Computed values

- (110)-oriented ZnBeO2 surface (I-42d), 7.6 Å film: DFT (LDA) (remark: doubtful: it includes the strain energy of another functional's geometry) surface energy 1.8 J/m2
- (010)-oriented Al4AsSb3 surface (Cm), 6.4 Å film: SevenNet-0 (machine-learned potential) surface energy 0.4 J/m2